DFT results

[PBEsol+D3(BJ)] SrCa3Cd4P6 (Cm) (remark: doubtful: it includes the strain energy of another functional's geometry): Sr2Cd2P3–Ca2Cd2P3 mixing energy (C2/m endmembers as reference) = -0.201 meV/atom